Crystal & System & Functional & Remark & Result \\
\hline
aqueous Si-N bond scission in Si(NHSiH$_3$)(OH)$_2$-NHSiH$_3$ (a cluster representing silicon nitride) by H$_3$PO$_4$ in the presence of H$_3$O⁺ & 3 further explicit waters, etchant at 1 mol/L, its parts already together, associative path & LC-ωPBE-D3(BJ)/SMD//B3LYP-D4 & this method missed its lab check & Gibbs energy of the reactant complex relative to the separated reactants (25 °C) 20.6 kJ/mol; Gibbs energy of the first transition state relative to the separated reactants (Si-O forms, 25 °C) 26.7 kJ/mol; Gibbs energy of the first intermediate relative to the separated reactants (adduct, 25 °C) -6.5 kJ/mol; Gibbs energy of the second intermediate relative to the separated reactants (adduct, 25 °C) -0.8 kJ/mol; Gibbs energy of the second transition state relative to the separated reactants (Si-N breaks, 25 °C) 11.5 kJ/mol; Gibbs energy of the product complex relative to the separated reactants (25 °C) -50.5 kJ/mol \\
the aqueous cleavage of the Si-H bond of Si(SiH3)2(OH)-H (a cluster model of silicon) by water (helped by H3PO4) & 3 further explicit waters, etchant at 1 mol/L, associative path & r2SCAN-D4/SMD//B3LYP-D4 & this method missed its lab check & Gibbs energy of the reactant complex relative to the separated reactants (25 °C) 12.2 kJ/mol; Gibbs energy of the first transition state relative to the separated reactants (Si-O forms and 2 H transfers, 25 °C) 88.0 kJ/mol; Gibbs energy of the first intermediate relative to the separated reactants (adduct, 25 °C) 80.8 kJ/mol; Gibbs energy of the second intermediate relative to the separated reactants (adduct, 25 °C) 92.5 kJ/mol; Gibbs energy of the third transition state relative to the separated reactants (Si-H breaks and H transfer, 25 °C) 85.8 kJ/mol; Gibbs energy of the product complex relative to the separated reactants (25 °C) -58.5 kJ/mol \\